DFT results

With PBEsol, we obtain for F6 Ge1 Pd1 (space group R-3m) (remark: without LO-TO splitting) a top optical phonon of 581 cm⁻¹.
With HSE06, we obtain for Ga2 Ge1 (space group C2/m) (remark: doubtful: the cells may differ in a second way, such as a distortion that only some of them made, so their differences needn't come from the stated change) a density of states within about 0.2 eV of the Fermi level of 0.357 states/eV per atom and a mean Fermi velocity of 13.16 10⁵ m/s.
With r2SCAN+D3(BJ), we obtain for Al1 Cu2 In1 O1 Se3 (space group P1) a calculated smallest direct gap of 0.191 eV.
Calculations on ordered In0.25Ga0.5Al0.25 (space group P4/mmm) with PBEsol yield a lowest optical phonon at the zone centre (negative if imaginary) of 41.15 cm⁻¹.